First-principles data

Task: estimate the GGA-PBE result for PbNbCSn (P3m1) (at 2 GPa).
Answer: mean atomic volume 21.1 Å³/atom

Q: What does GGA-PBEsol give for rhombohedral MoSnNa2O6 (R-3)?
A: The mean atomic volume is 11.7 Å³/atom.